Computed values

compound, space group, theory, calculated band gap [eV]
GdScGe, I4/mmm, HSE06, 0.0